Computed values

r²SCAN gives an O atom (bonded to 2 Ga and 1 Zn; 3.45 Å from the defect) at interstitial H (charge -1; as H on metal; nearest metals Zn at 1.6 Å, Ga at 1.9 Å, Zn at 2.7 Å, Zn at 3.0 Å and Zn at 3.6 Å) in InGaZnO4 in the amorphous state (remark: such values missed their lab check; a learned potential made the glass; usually not the lowest form at this charge) a ¹⁷O QCC (C_Q) of 3.75 MHz and an EFG asymmetry parameter η of 0.37.